When an O atom (bonded to 3 In and 1 Zn; 3.64 Å from the defect) at an O vacancy holding one H (charge +1; as H on metal; the missing O was bonded to 3 In and 1 Zn; nearest metals In at 1.8 Å, In at 2.5 Å, In at 2.8 Å, In at 2.9 Å and Zn at 3.0 Å) in InGaZnO4 in a low-density amorphous state at 5.53 g/cm³ is calculated with DFT-r2SCAN (remark: not checked against measurements; a learned potential made the glass; without the cell's charged background, about 0.2 eV higher per unit of positive charge; with the core hole its sign may differ), the O 1s XPS binding energy shift (initial-state approximation) referenced to the mean of all O sites in the defect-free film is 0.27 eV and the O 1s binding energy shift in the initial-state approximation, relative to the same atom without the defect is 0.02 eV.